* SnS-type SnSe monolayer, with -2% strain applied along zigzag at constant armchair lattice parameter, initialized polar and then relaxed: r²SCAN+rVV10 (remark: not checked against measurements) lattice constant along the armchair axis 4.481 Å, lattice constant along the zigzag axis 4.092 Å, thickness between its outer atomic planes 2.97 Å, polar displacement of the metals along the armchair axis 0.350 Å, in-plane 2D polarization 313 pC/m, effective charge of a metal atom over its polar displacement 5.1 e
* SnS-type SnTe monolayer, under -2% biaxial strain, relaxed from a polar initial structure: r²SCAN (remark: not checked against measurements) lattice constant along the armchair axis 4.596 Å, lattice constant along the zigzag axis 4.415 Å, thickness between its outer atomic planes 3.08 Å, polar displacement of the metals along the armchair axis 0.192 Å, in-plane 2D polarization 215 pC/m, effective charge of a metal atom over its polar displacement 7.1 e
* 1L-SnS (SnS-type), under +1% biaxial strain, relaxed from a polar initial structure: r²SCAN+rVV10 (remark: not checked against measurements) lattice constant along the armchair axis 4.379 Å, lattice constant along the zigzag axis 4.004 Å, thickness between its outer atomic planes 2.94 Å, polar displacement of the metals along the armchair axis 0.458 Å, in-plane 2D polarization 350 pC/m, effective charge of a metal atom over its polar displacement 4.2 e
* SnS-type GeS monolayer, geometry optimization started from a polar phase: r²SCAN+rVV10 (remark: not checked against measurements) lattice constant along the armchair axis 4.596 Å, lattice constant along the zigzag axis 3.535 Å, thickness between its outer atomic planes 2.60 Å, polar displacement of the metals along the armchair axis 0.688 Å, in-plane 2D polarization 548 pC/m, effective charge of a metal atom over its polar displacement 4.0 e